Computed values

DFT-r2SCAN gives Au2CrO2 in P-3m1 (-0.5% biaxial strain in the (0001) plane) a DOS spin polarization near E_F of 85.90 %, a largest local magnetic moment (spin contribution) of 2.403 Bohr magnetons, a total energy per atom referenced to zero strain of 0.628 meV atom⁻¹ and an average in-plane stress (tensile positive) of -1.527 GPa.

MACE-MPA-0 (machine-learned potential) predicts that tetragonal YCu2Ga2 intermetallic in No. 139 has a lowest q = 0 optical phonon frequency ν_opt (minus sign if imaginary) of 98.61 1/cm.

DFT-r2SCAN gives rhombohedral Ag3AuS2 (silver gold sulfide) in No. 166 a ΔH_f of -0.11 eV/atom.

DFT-r2SCAN predicts that LaCo2Ag in P4/mmm has a mean Fermi velocity ⟨v_F⟩ of 4.140 10⁵ m/s.

DFT-r2SCAN gives tetragonal NaKCd2As2 (sodium potassium cadmium arsenide) in No. 99 a m_e* of 0.07 m₀.

DFT-PBEsol predicts that monoclinic CaLaAgTe3 (calcium lanthanum silver telluride) in No. 11 has a cell volume per atom of 30.2 Å^3/atom.

MACE-MPA-0 (machine-learned potential) gives orthorhombic Y2Zn4AlGa3 intermetallic in No. 21 a B_0 of 85 GPa.

r²SCAN+SOC predicts that monoclinic WNbGeSi3 in No. 8 has a computed band gap of 0.00 eV.

DFT-HSE06 gives tetragonal Co5Ni intermetallic in No. 123 a cell volume per atom of 11.3 Å^3/atom.

SevenNet-0 (machine-learned potential) predicts that orthorhombic Mg2ZnO3 (magnesium zinc oxide) in No. 71 has a ΔH_f of -2.27 eV/atom.

SG4 predicts that hexagonal BaSb (barium antimonide) in No. 187 has a lowest q = 0 optical phonon frequency ν_opt (minus sign if imaginary) of 79.66 1/cm.

DFT-PBEsol predicts that orthorhombic PbSi5C6 in No. 25 (remark: doubtful) has a static relative permittivity of 12.2.